| crystal | space group | case | theory | result |
|---|---|---|---|---|
| FeCo4Ga | C2/m | (11-2) facet | r2SCAN | vacuum work function 4.73 eV |
| BiInTe2 | R-3m | - | r2SCAN+rVV10 | incompressibility 37 GPa |
| Pt7InSi2 | I4/mmm | - | r2SCAN | magnetic moment per atom 0.00 Bohr magnetons per atom |
| TaNb7 | I4/mmm | - | r2SCAN | theoretical density 9.56 g/cm3; decomposition energy (negative if stable) 1 meV atom⁻¹; cohesive energy of the solid 6.59 eV atom⁻¹; density of states at the Fermi level 1.40 per eV per atom |